*HCO → *CO + *H over Rh(100) by harmonic transition-state theory on RPBE//rev-vdW-DF2 -> log10 of the forward rate constant in s⁻¹ (200 °C) 9.4, log10 of the forward rate constant in s⁻¹ (300 °C) 10.1, log10 of the forward rate constant in s⁻¹ (400 °C) 10.7, log10 of the backward rate constant in s⁻¹ (300 °C, per site at unit coverages) 0.3
the reaction HI* → H* + I* on Ru(0001) precovered with 1.3 hfac per nm², 1.59 nm² cell, hfac: hexafluoroacetylacetonate by harmonic transition-state theory on rev-vdW-DF2 (remark: this method missed its lab check on clean surfaces' barriers; the saddle is mainly another motion than the bond's breaking) -> log10 of the forward rate constant in s⁻¹ (200 °C) 12.4, log10 of the forward rate constant in s⁻¹ (300 °C) 12.5, log10 of the forward rate constant in s⁻¹ (400 °C) 12.5, log10 of the backward rate constant in s⁻¹ (300 °C, per site at unit coverages) -6.1